Computed values

1. MgSiO3(100) surface (C2/m, #12), 20.7 Å film: SevenNet-l3i5 (machine-learned potential) E_surf 0.93 J/m²